We ran MVS on the Au_Co defect (site 3 of 3) in RuCoAl₂ [P4mm] (1 out of 12) and found that its DOS near EF (about ±0.4 eV) is 0.569 states/eV per atom.

We ran r2SCAN on a TiAl₁₂(001) slab [Im3̄] (film thickness 11.4 Å) and found that its mean nearest-neighbour (NN) spacing is 2.715 Å, its slab thickness between the outermost nuclei is 10.04 Å and its shortest interatomic distance is 2.646 Å.